Crystal & Space group & Functional & √⟨u²⟩ per Cartesian component for Ca at 0 K [Å] & √⟨u²⟩ per Cartesian component for Ti at 0 K [Å] & √⟨u²⟩ per Cartesian component for Nb at 0 K [Å] & √⟨u²⟩ per Cartesian component for O at 0 K [Å] \\
\hline
Ca$_2$TiNbO$_6$ & P2$_1$/m & r²SCAN+U & 0.049 & 0.038 & 0.031 & 0.057 \\